DFT results

crystal & symmetry & case & theory & remark & result \\
\hline
Co$_{5}$Pt$_{6}$Cu & - & (010) thin film, about 11 Å thick ({110} on the underlying tetragonal axes), with Ni for the outermost Co & PBEsol & - & density of states within about 0.2 eV of the Fermi energy 1.139 states/eV per atom; spin polarization near the Fermi level -48.53 %; maximum atom-resolved spin moment 2.012 Bohr magnetons \\
BaLa$_{2}$Zn$_{3}$ & No. 123 & (110) surface plane, 10.7 Å film & HSE06 & doubtful & density of states within about 0.2 eV of the Fermi energy 0.640 states/eV per atom \\
LaZnAl & No. 12 & (110) surface plane, 7.9 Å film & PBEsol & - & density of states within about 0.2 eV of the Fermi energy 0.866 states/eV per atom \\
NbW & - & (111) film, about 7 Å thick & HSE06 & - & density of states within about 0.2 eV of the Fermi energy 0.812 states/eV per atom \\